When RhCuGe (space group #62) is calculated with r2SCAN, the bulk elastic modulus is 181 GPa. We ran PBEsol on Pd2PtCu (space group Cmmm) and found that its volume per atom is 14.0 Å3/atom.